Computed values

When interstitial F in bixbyite In2O3 [Ia-3] (charge -1) is calculated with DFT (PBEsol), the d(F–O) for the 4th–6th nearest O atoms is 2.55 Å and the bond-stretching force constant k between F and its 4th through 6th closest O atoms is 3.1 eV/Å².